Calculated properties

* ordered Al$_{0.6}$In$_{0.4}$As$_{0.4}$Sb$_{0.6}$ (Cm): r2SCAN meta-GGA average distance from In to its 4 nearest neighbors 2.724 Å, average distance from Al to its 4 nearest neighbors 2.618 Å